Computed values

intermetallic CoBe3 in Pmmn; r²SCAN; volume per atom 8 A^3/atom
NaAcTl2 in Fm-3m; r2SCAN+rVV10; volume per atom 31 A^3/atom
LiTiOF3 in P1; r²SCAN; density ρ 2.72 g/cm³; formation energy with respect to competing phases 40 meV per atom; cohesive energy Ec 5.38 eV/atom
potassium platinum arsenide (K2PtAs2) in Cmmm; r2SCAN+rVV10; G-modulus 13 GPa; E-modulus 34 GPa